1. the reaction Ru(Me-amd)(CO)* → Ru(CO)* + Me-amd* on Al/Ru-terminated RuAl(110), Me-amd: N,N'-dimethylacetamidinate: harmonic transition-state theory on rev-vdW-DF2 (remark: this method missed its lab check on barriers) log10(k1/s⁻¹), forward step, T = 200 °C 5.7, log10(k1/s⁻¹), forward step, T = 300 °C 7.0, log10(k1/s⁻¹), forward step, T = 400 °C 7.9, log10 of the reverse rate constant in s⁻¹ at 300 °C, per site at unit coverages 10.8
2. Rh(Me-amd)(CO)₂* → Rh(CH₃NC(CH₃)NCH₂)(CO)₂* + H* on Rh(111) with 10.2 Si nm⁻² preadsorbed, 1.57 nm² cell, Me-amd: N,N'-dimethylacetamidinate: optB88-vdW//rev-vdW-DF2 (remark: the same calculation in rev-vdW-DF2 missed its lab check on clean surfaces' barriers) transition-state energy referenced to the vapour-phase reactant -2.07 eV
3. C-type yttrium oxide, F-Al pair (FO–AlY), charge -1, C1 symmetry, atom: the defect's Al, with 3 O and 3 Y as neighbours: r²SCAN (remark: the structure may be metastable in r2SCAN) on-site force constant along the stiffest axis (all other atoms fixed) 20.3 eV/Å², second-largest eigenvalue of the single-atom Hessian (all other atoms frozen) 19.0 eV/Å², minimum principal value of the onsite force-constant tensor Φii (all other atoms clamped) 12.2 eV/Å²
4. Mg-for-Si substitution at the (131) twin boundary of C54-TiSi₂, areal solute density 2.74 atoms/nm², lattice parameters ordered a < b < c: LAK + Landauer transport (remark: the same calculation in r2SCAN missed its lab check on pure metals' clean boundaries; may not be converged) ΔγGB (specific resistance change from the clean GB) -0.13 fΩ m², AR 1.77 fΩ m², mean reflection coefficient for electrons 52.7 %, specific Landauer conductance (per unit area) 0.2971 ×10¹⁵ S/m²
5. GaAs (F-43m) with Zr on 1.56% of the Ga sites (3.4×10²⁰ cm⁻³), periodic array of neutral dopants, at the undoped r2SCAN lattice, no spin-orbit coupling: TASK on r²SCAN geometries (remark: not checked against measurements) L-valley offset from the conduction band edge in the undoped material 0.338 eV, L-valley energy relative to the conduction band edge (doped minus undoped) -0.011 eV
6. amorphous Si₃N₄ slab bearing 4.3 NH₂ and 4.3 NH per square nanometer of surface, band of the symmetric N-H stretch of NH2 bonded to Si (the lower in wavenumber of 2 such; one mode per cell) at the reacting site after the step N-H* + SiMe3(NMe2) → N-SiMe3* + HNMe2, computational cell 1.2 nm² in area: r²SCAN+rVV10 (remark: one small patch, and a learned potential made the glass; the product may have lower forms) mean bond length ⟨r⟩ of the stretching bonds 1.016 Å, bond-projected interatomic force constant in Cartesian coordinates 40.6 eV/Å²
7. clean (101̄0)-oriented GaN surface, Cl atom (bonded to Si, and to Ga of the surface; Cl-Si 2.13 Å, Cl-surface Ga 2.53 Å; one of 2 alike) of intact adsorbed Si2Cl6, coverage 1.01 × 10¹⁴ cm⁻²: r²SCAN on r²SCAN+rVV10 geometries (remark: partly dissociated, with a bond stretched by over 18%; at best metastable, as a reacted form is lower) ground-state q_Bader(Cl) -0.70 e, Q_Bader of Cl (final state, incl. core-hole charge) -0.03 e, adsorbate Bader electron gain in the core-hole state (overstates charge transfer) 0.19
8. β-gallium oxide in C2/m, H-Zn pair (Hᵢ–Zn_Ga), charge +1, spin 1/2, on the Ga site with 4 O at a mean 1.84 Å, about C1 symmetry, nucleus: Ga with 4 O at 1.81 to 1.86 Å, 3.3 Å from the atom with the most spin: DD-PBE0 on HSE06 geometries ⁶⁹Ga quadrupole coupling constant -25.4 MHz, net unpaired spin inside the atomic Voronoi polyhedron -0.002 electrons
9. MgO (magnesium oxide) in Fm3̄m, vacancy-Ti pair (VMg–TiMg), spin-1/2 center with charge +1, near-Cs symmetry: DD-PBE0 on HSE06 geometries (remark: HSE06, which gave the structure, may spread the hole too far) total spin population on the Mg atoms -0.01 electrons, total spin population on the O atoms 1.01 electrons, total spin population on the Ti atoms 0.00 electrons
10. a free-standing (0001) film of 4 cation layers cut from hexagonal (P-3m1) La2O3, indexed on a 3.9 × 3.9 × 6.1 Å cell, 2×2 cell, with 1 H2O taken up on each face per 53 Å² cell: r²SCAN+rVV10 (remark: not checked against measurements; it may have no barrier to the lower form; only metastable) ECN of cation layer 1 from each surface, averaged over the two sides 5.2, ECN of cation layer 2 from each surface, averaged over the two sides 5.7
11. aqueous conversion of [WO2(C6H5O3)(OH)2]⁻ (distorted octahedral, singlet, ligand bound by 1 carbonyl O and 1 phenolic O) to [WO3(C6H5O3)]⁻ (trigonal bipyramidal, singlet, ligand bound by 1 carbonyl O and 1 phenolic O), balanced by liquid water; ligand, in any protonation state: maltolate: r²SCAN-D4/SMD//B3LYP-D4 with no outer waters (remark: not checked against measurements) standard Gibbs energy change at 25 °C 7.3 kJ/mol
12. α-cristobalite SiO₂(101) slab with 4.9 single Si–OH groups per square nanometer of surface, reaction Y-O-H* + InMe3 → Y-O-InMe2* + CH4 (next cycle's ligand exchange; following O-H* + YCp3 → O-Y(C5H5)2* + CpH and then O-Y(C5H5)2* + H2O → O-Y(C5H5)(OH)* + CpH and then O-Y(C5H5)(OH)* + H2O → O-Y(OH)2* + CpH; the grafted Y is bonded to three O and one OH of the surface), simulation box cross-sectional area: 1.63 nm2: transition-state theory on HSE06-D3(BJ)//r²SCAN+rVV10 with a ωB97M-V cluster correction (remark: r2SCAN+rVV10 missed its lab check on barriers; a surface group had already gained or lost an atom, unlike in the equation; the reference surface relaxed to a lower form; the starting fragment isn't quite the equation's) common logarithm of the rate coefficient in s⁻¹ for reaction from the adsorbed state at T = 400 °C 2.9
13. Ta(CH₃)(NH)Cl* → Ta(CH₃)Cl* + NH* on TaN(101̄1) (ε phase, N-term.): harmonic transition-state theory on rev-vdW-DF2 (remark: this method missed its lab check on barriers; the saddle has no imaginary mode on a rigid slab) log10(k1/s⁻¹), forward step, T = 200 °C 2.5, log10(k1/s⁻¹), forward step, T = 300 °C 4.3, log10(k1/s⁻¹), forward step, T = 400 °C 5.5, log10 of the reverse rate constant in s⁻¹ at 300 °C, per site at unit coverages 8.2
14. α-AlF3(11-20), ligand transfer F* + AlCl(CH3)2 → Cl* + AlF(CH3)2, which hands Cl to a top Al atom (originally bonded to 5 F), 1.39 nm² cell: RPBE//r²SCAN+rVV10 (remark: not checked against measurements) ΔE of the deepest bound state found vs. the separated reactants -0.87 eV, ΔEr from the lowest-energy bound state found to the separated products 1.04 eV
15. wurtzite AlN in P63mc, Be on Al's site next to Si on Al's site, charge +1, Cs symmetry, atom: the defect's Be, with 3 N as neighbours: r²SCAN highest local vibrational mode (LVM) frequency with only this atom allowed to move 669 cm⁻¹, single-atom vibrational frequency along the axis of intermediate stiffness with all other atoms frozen 593 cm⁻¹, single-atom vibrational frequency in the softest direction with all other atoms frozen 456 cm⁻¹
16. 4H-SiC substrate with its polar faces covered by nitrided SiO₂, Si atom (bonded to 3 O at 1.63 to 1.64 Å and 1 Si at 2.56 Å; 1.4 Å from the defect's centre; 4.1 Å into the amorphous SiO2 from the interface at the C face (000-1) of 4H-SiC) at an O vacancy (charge 0; 5.4 Å into the amorphous SiO2 from the interface at the C face (000-1) of 4H-SiC) in a stack: HSE06 ΔSCF (remark: atoms' shifts narrowly missed their lab check; one small model of the interface; the frozen core made Si's shifts 12% too large in test molecules; includes this model's interface dipole) ΔBE(Si 2p) vs. the interior average of defect-free 4H-SiC 1.97 eV
17. Ge(111), with one H on each top Ge atom, etch step (*Ge)3GeH + I(g) → (*Ge)3Ge• + HI(g) (I• taking H), 1.25 nm² cell: r²SCAN+rVV10 (remark: its k-points omit Γ, so the gap may be too wide) highest occupied level of the slab relative to the vacuum level before reaction -4.69 eV, slab LUMO energy vs. vacuum before the reaction step -3.20 eV, slab HOMO energy vs. vacuum after reaction, with any gas-phase product removed -4.71 eV, E_LUMO of the reacted slab (E_vac = 0, any gas product removed) -4.16 eV
18. 4H-silicon carbide in P6₃mc, Hg dopant on a Si site (HgSi), 4H polytype, charge +1, spin 3/2, on the hexagonal site of Si, about C3v symmetry, nucleus: Hg with 4 C at 2.18 to 2.19 Å, part of the defect, 2.18 Å from the atom with the most spin: HSE net unpaired spin inside the atomic Voronoi polyhedron 0.300 electrons, integrated s spin density inside the atomic PAW sphere -0.038 electrons, atomic p spin population ρp (PAW sphere) 0.238 electrons, atomic d spin population ρd (PAW sphere) 0.112 electrons
19. Ga(CH₃)₃ + SiHCl → Ga(SiHClCH₃)(CH₃)₂ (insertion, gas phase): collision theory for hard spheres 5 Å across (remark: not checked against measurements; no saddle was found, and the real rate may be far lower; may be far slower at low pressure) upper limit to log₁₀ k at 100 °C (high-pressure limit, k in cm³ molecule⁻¹ s⁻¹) -9.5, upper limit to log₁₀ k at 200 °C (high-pressure limit, k in cm³ molecule⁻¹ s⁻¹) -9.4, upper limit to log₁₀ k at 300 °C (high-pressure limit, k in cm³ molecule⁻¹ s⁻¹) -9.4, upper limit to log₁₀ k at 400 °C (high-pressure limit, k in cm³ molecule⁻¹ s⁻¹) -9.3
20. ZrAl3 in I4/mmm, D023 structure, in shear on (001) along [110], other stresses relaxed: r²SCAN G (small strain) 93 GPa
21. decomposition of SiH₃Cl* to SiH₃* + Cl* on Ni/Si-terminated NiSi(111) preloaded with 1.9 (Cp)/nm², slab area 1.54 × 10⁻¹⁴ cm² per cell: harmonic transition-state theory on RPBE//rev-vdW-DF2 (remark: an adsorbed state may be short-lived; the reactant is unbound in this method, so this means little) log10(k1/s⁻¹), forward step, T = 200 °C 9.4, log10(k1/s⁻¹), forward step, T = 300 °C 9.8, log10(k1/s⁻¹), forward step, T = 400 °C 10.2
22. the product complex of the gas-phase ligand exchange Al(C2H5)(CH3)2 + Zn(C2H5)2 → Al(C2H5)2(CH3) + Zn(C2H5)(CH3), singlet: ωB97X-D3(BJ) entropy relative to the separated reactants at 298 K and 1 bar -203.0 J/(mol K), length of the additional C-Zn bond between the two reactants 2.20 Å, C-Zn Mayer bond order (extra bond between the reactants) 0.46, sum of Hirshfeld atomic charges Σq over the fragment from reactant 1 -0.03 e
23. bare Al(111), C atom (in CO; bonded to O, and to Al of the surface) of reacted CO2 (split into O (on Al) and CO (on Al)), coverage 0.91 per nm²: r²SCAN ΔSCF on r²SCAN+rVV10 geometries (remark: its lab check passed, but had no case like this; other products may be lower) EB(C 1s) (EF = 0, calibrated to one experimental line) 285.82 eV
24. MgZnO2 in Pmc21, interstitial B, an ordered alloy, with the pure elements as reservoirs: rev-vdW-DF2 with HSE06 band edges (remark: a lower state may be missing; an unsure finite-size correction; not checked against measurements) defect formation enthalpy with the Fermi energy at midgap -0.32 eV, equilibrium charge state for a mid-gap Fermi level 3 e
25. monoclinic HfO2 in P21/c, Ca on Hf's site next to W on Hf's site, charge -2, spin 1, about C1 symmetry, nucleus: Ca with 7 O at 2.20 to 2.42 Å, part of the defect, 3.29 Å from the atom with the most spin: PBEsol on HSE06 geometries (remark: the isotropic part lacks core polarization) isotropic ⁴³Ca hyperfine coupling a -0.92 MHz, anisotropic ⁴³Ca hyperfine constant b (A∥ = a + 2b) -0.16 MHz
26. amorphous Ga-Zn-O with Ga:Zn = 5:1, O atom (bonded to 2 Ga; 3.99 Å from the defect) at an O vacancy with one H 3.9 Å away (charge -1; as H on metal; the missing O was bonded to 2 Ga and 2 Zn; the metals nearest to the vacant site are Ga at 1.4 Å, Ga at 1.7 Å, Ga at 2.1 Å, Ga at 3.0 Å and Ga at 3.6 Å): HSE06 on r²SCAN geometries (remark: such values missed their lab check; a learned potential made the glass; metals trap two of the electrons) oxygen-17 quadrupolar coupling C_Q 6.01 MHz
27. lithium- and titanium-codoped wurtzite GaN, with 8.33% and 16.7% of cation sites occupied, respectively, zero stress, single Ga₃₆Ti₈Li₄N₄₈ SQS, monodomain state: GGA-PBEsol (remark: the same calculation in r2SCAN+rVV10 missed its lab check) piezoelectric strain coefficient d33 5.2 pm/V, piezoelectric strain coefficient d31 -2.1 pm/V, piezoelectric strain coefficient d15 -2.7 pm/V, thin-film piezoelectric coefficient d33,f along c, substrate-clamped 3.74 pm/V
28. rhombohedral lanthanum aluminate in R3̄c, H-Ca pair (Hᵢ–Ca_La), most stable geometry for each charge state: DD-r²SCAN (remark: not checked against measurements) E(+1/0) - E_VBM 0.58 eV
29. gaseous MgCp(SiMe3), name: (cyclopentadienyl)(trimethylsilyl)magnesium: r²SCAN-D4//ωB97X-D3(BJ) (remark: not checked against measurements; the ion is at best metastable) adiabatic EA 0.12 eV, anion vertical electron detachment energy (VEDE) 0.61 eV
30. Cl diffusion in bulk Ru: GGA-PBEsol (remark: the same calculation in r2SCAN missed its lab check) Qd, including any defect formation 4.08 eV
31. cubic diamond (carbon), Si-Al pair (SiC–AlC), charge +1, atom: Si with 3 C at 1.79 Å and 1 Al at 2.22 Å, part of the defect: PBEsol ΔSCF on r²SCAN geometries (remark: such values missed their lab check; one k-point can split like atoms by about 0.3 eV; the frozen core may make Si's shifts 10 to 20% too large) ΔEB(Si 2p) relative to Si_C (q = 0) 1.55 eV
32. GaAs (gallium arsenide) in F4̄3m, Ga_As at the As core of the Lomer edge dislocation, Burgers vector 1/2⟨110⟩, line along ⟨110⟩, glide plane (001), core structure: 5/7 ring, one defect per 16.0 Å of line: HSE06 on r²SCAN geometries (remark: not checked against measurements; the crystal between the cell's cores is strongly sheared) thermodynamically stable defect charge state at the core, EF at 47% of the band gap above the VBM -2 e, stable q (bulk site, EF 47% of the way from VBM to CBM) -1 e, (+1/0) transition level above the bulk valence band maximum for the defect in bulk material 0.13 eV, (0/-1) transition level above the bulk valence band maximum for the defect in bulk material 0.33 eV, (-1/-2) transition level above the bulk valence band maximum for the defect in bulk material 0.73 eV